Calculated properties

Within RPBE, Pt/Ru(0001) at −1% strain, 25 °C, 1 Pa is found to have a lowest exchange energy E$_{ex}$ with the second layer of 0.97 eV and an O + H activation energy E$_a$ of 0.72 eV.
Within r2SCAN+rVV10, half-Heusler YbPdBi(110) surface is found to have a vacuum work function of 3.90 eV.
Li2SnF6 [P-31m] was studied in r2SCAN+rVV10, where its electron band mass equals 0.81 m0.
Within hybrid DFT (HSE06), TlOCl [P4/nmm, No. 129] is found to have a calculated electronic band gap of 0.00 eV.